| Formula | System | Theory | Shortest bond from adsorbate N to surface Mo [angstrom] |
|---|---|---|---|
| BuNH2 adsorbed on Mo(110), with half a layer of O in threefold hollows (2×1) | molecularly adsorbed at 0.89 per nm² | rev-vdW-DF2 | 2.34 |